Computed values

Task: estimate the WC result for a (110)-oriented HfReS2Te2 surface (No. 44) (film thickness 5.3 Å).
Answer: CBM depth below vacuum 4.58 eV

Q: What does hybrid DFT (HSE06) give for a two-dimensional (2D) nanosheet of BAs (No. 194) (number of layers: 1)?
A: The CBM depth below vacuum is 4.02 eV.

Task: estimate the DFT (PBE) result for the (110) surface of AlSb (F-43m) (10.9 Å film).
Answer: CBM depth below vacuum 4.34 eV
In experiments on it, the electron affinity is 3.65 eV (single crystal, (110) face, photoelectric threshold minus gap).

Task: estimate the DFT (r2SCAN) result for a (10-10)-oriented CsInI2 surface (No. 164) (film thickness 9.0 Å).
Answer: CBM depth below vacuum 2.40 eV